First-principles data

DFT-PBE run on monoclinic Nb3WSi2 (C2) finished: average nearest-neighbor distance at the 15-coordinate Nb site = 3.016 angstrom